{"formula": "cubic InAl3As4", "sg": "P-43m", "case": "Ru on the In site, atomically ordered alloy", "xc": "hybrid DFT (HSE06)", "highest stable defect charge state [e]": 1, "q_min (lowest stable charge state) [e]": -2}
{"formula": "zincblende ZnS", "sg": "F-43m", "case": "Ti interstitial", "xc": "r2SCAN with HSE06 band edges", "remark": "a lower state may be missing; a further charge may be stable", "highest stable defect charge state [e]": 4}
{"formula": "monoclinic BiSbTe3", "sg": "P2/m", "case": "C on the Te site, ordered alloy, substitution at a 1a site surrounded by 4 antimony and 2 bismuth atoms, on average 3.21 Å away", "xc": "hybrid DFT (HSE06)", "remark": "a further charge may be stable; this method missed its lab check", "highest stable defect charge state [e]": 0.00, "q_min (lowest stable charge state) [e]": -2}
{"formula": "cubic MgZn3Se4", "sg": "P-43m", "case": "Ru on the Zn site, atomically ordered alloy", "xc": "DD-RSH-CAM", "highest stable defect charge state [e]": 2, "q_min (lowest stable charge state) [e]": -1}
{"formula": "HfZrO4", "sg": "P2_1", "case": "Fe interstitial, atomically ordered alloy", "xc": "hybrid DFT (HSE06)", "remark": "a lower state may be missing; a charge may not be stable; the carriers may be the host's own; this method missed its lab check", "highest stable defect charge state [e]": 5}
{"formula": "InAl3P4", "sg": "P-43m", "case": "interstitial Ti, an ordered alloy", "xc": "hybrid DFT (HSE06)", "remark": "a lower state may be missing; a charge may not be stable; a further charge may be stable; this method missed its lab check", "highest stable defect charge state [e]": 4}
{"formula": "YAG (Y3Al5O12)", "sg": "Ia-3d", "case": "K on the Y site", "xc": "DD-RSH-CAM", "remark": "a further charge may be stable", "highest stable defect charge state [e]": 1, "q_min (lowest stable charge state) [e]": -2}
{"formula": "H-adatom-decorated Sn_Mo in isolated 1L 2H-MoS2", "xc": "hybrid DFT (HSE06)", "most positive thermodynamically stable charge [e]": 1, "q_min (stable charge states) [e]": -1}
{"formula": "tetragonal BaTiO3", "sg": "P4mm", "case": "Mn interstitial", "xc": "r2SCAN with HSE06 band edges", "remark": "the perfect host is probably unstable at 0 K; a lower state may be missing; a further charge may be stable", "highest stable defect charge state [e]": 3, "q_min (lowest stable charge state) [e]": 1}
{"formula": "Ge4SeS3", "sg": "P-1", "case": "As on Ge's site, an ordered alloy, on the 2i site with 2 S + 1 Se neighbours at a mean 2.47 Å", "xc": "r2SCAN+rVV10 with HSE06 band edges", "remark": "this method missed its lab check", "highest stable defect charge state [e]": 1, "q_min (lowest stable charge state) [e]": -1}
{"formula": "ferroelectric LiTaO3", "sg": "R3c", "case": "Er on the Ta site", "xc": "r2SCAN with HSE06 band edges", "remark": "a further charge may be stable", "highest stable defect charge state [e]": 2, "q_min (lowest stable charge state) [e]": -2}
{"formula": "hafnon (HfSiO4)", "case": "Gd on the Hf site", "xc": "DD-RSH-CAM", "remark": "a lower state may be missing; the carriers may be the host's own; a charge may not be stable; a further charge may be stable; this method missed its lab check", "highest stable defect charge state [e]": 1}
{"formula": "paratellurite (TeO2)", "case": "vanadium on the Te site", "xc": "DD-RSH-CAM", "remark": "a further charge may be stable; this method missed its lab check", "highest stable defect charge state [e]": 1, "q_min (lowest stable charge state) [e]": -3}
{"formula": "monoclinic InAl7N8", "sg": "Cm", "case": "B on the N site, ordered compound, not a random alloy, Wyckoff site 2a, 4 × Al at d_avg = 1.94 Å", "xc": "DD-RSH-CAM", "highest stable defect charge state [e]": 6}
{"formula": "α-Bi2Se3", "case": "B on the Se site, at the 3a Wyckoff position with 6 Bi nearest neighbours, average distance 3.07 Å", "xc": "DD-RSH-CAM", "remark": "a further charge may be stable; this method missed its lab check", "highest stable defect charge state [e]": 5}
{"formula": "tetragonal PbTiO3", "sg": "P4mm", "case": "Cd on the Ti site", "xc": "hybrid DFT (HSE06)", "remark": "a further charge may be stable", "highest stable defect charge state [e]": 0.00, "q_min (lowest stable charge state) [e]": -2}
{"formula": "alpha-AlF3", "sg": "R-3c", "case": "Pb on Al's site", "xc": "hybrid DFT (HSE06)", "remark": "this method missed its lab check", "highest stable defect charge state [e]": 1, "q_min (lowest stable charge state) [e]": -1}
{"formula": "luzonite Ga3AlAs4", "sg": "P-43m", "case": "Ca on Ga's site, an ordered alloy", "xc": "r2SCAN with HSE06 band edges", "remark": "this method missed its lab check", "highest stable defect charge state [e]": 0.00, "q_min (lowest stable charge state) [e]": -1}
{"formula": "tetragonal Al2SbAs", "sg": "P-4m2", "case": "P interstitial, atomically ordered alloy", "xc": "hybrid DFT (HSE06)", "remark": "a lower state may be missing; this method missed its lab check", "highest stable defect charge state [e]": 1, "q_min (lowest stable charge state) [e]": -1}
{"formula": "cubic Zn4SeS3", "sg": "P-43m", "case": "C interstitial, atomically ordered alloy", "xc": "r2SCAN with HSE06 band edges", "remark": "a lower state may be missing", "highest stable defect charge state [e]": 2, "q_min (lowest stable charge state) [e]": -1}
{"formula": "CaF2", "sg": "Fm-3m", "case": "interstitial Cr", "xc": "hybrid DFT (HSE06)", "remark": "a lower state may be missing; a further charge may be stable; this method missed its lab check", "highest stable defect charge state [e]": 3}